First-principles data

Ag2ZnSnTe4 (I-4), Sn vacancy by r2SCAN+rVV10 with HSE06 band edges (remark: further charges may be stable) → unpaired electrons (charge +2) 0.00, unpaired electrons (charge 0) 0.00, unpaired electrons (charge -1) 1, unpaired electrons (charge -3) 1
cubic Sc2O3 (Ia-3, no. 206), Sc self-interstitial by r2SCAN with HSE06 band edges → unpaired electrons (charge +3) 0.00, unpaired electrons (charge +2) 1, unpaired electrons (charge +1) 0.00, unpaired electrons (charge 0) 1, unpaired electrons (charge -1) 0.00
tetragonal CuAlBr4 (P-42c, no. 112), Be-on-Al substitution by r2SCAN+rVV10 with HSE06 band edges (remark: further charges may be stable) → unpaired electrons (charge 0) 1, unpaired electrons (charge -1) 0.00
orthorhombic Au2O3 (Fdd2, no. 43), Au self-interstitial by r2SCAN with HSE06 band edges → unpaired electrons (charge +2) 1, unpaired electrons (charge +1) 0.00, unpaired electrons (charge 0) 1
orthorhombic LaZn3As3 (Pnma, no. 62), antisite Zn on the As sublattice, site 4c at 0.14 0.25 0.57 by r2SCAN with HSE06 band edges → unpaired electrons (charge +1) 0.00, unpaired electrons (charge 0) 1
wadeite (K2ZrSi3O9), N-on-O substitution, site 6h at 0.48 0.39 0.25 by r2SCAN with HSE06 band edges (remark: further charges may be stable) → unpaired electrons (charge 0) 1, unpaired electrons (charge -1) 0.00
Cd7ZnTe8 (F-43m), Te on Cd's site, site 4a at 0 0 0 by r2SCAN+rVV10 with HSE06 band edges (remark: further charges may be stable) → unpaired electrons (charge +2) 0.00, unpaired electrons (charge +1) 1, unpaired electrons (charge 0) 0.00
triclinic Rb2Li2SiO4 (P-1, no. 2), Al-on-Si substitution by r2SCAN with HSE06 band edges → unpaired electrons (charge +1) 0.00, unpaired electrons (charge 0) 1, unpaired electrons (charge -1) 0.00
monoclinic ZrMo2O8 (C2/m, no. 12), Mo self-interstitial by r2SCAN+rVV10 with HSE06 band edges (remark: further charges may be stable) → unpaired electrons (charge 0) 0.00
double perovskite Sr2NdTaO6, La-on-Sr substitution by r2SCAN with HSE06 band edges (remark: further charges may be stable) → unpaired electrons (charge +1) 0.00, unpaired electrons (charge 0) 1
cubic Ca3In2Si3O12 (Ia-3d, no. 230), antisite In on the Ca sublattice by r2SCAN with HSE06 band edges → unpaired electrons (charge +1) 0.00, unpaired electrons (charge 0) 1, unpaired electrons (charge -1) 0.00
Mg2GeO4 (Imma), interstitial H by r2SCAN with HSE06 band edges → unpaired electrons (charge +1) 0.00, unpaired electrons (charge 0) 1, unpaired electrons (charge -1) 0.00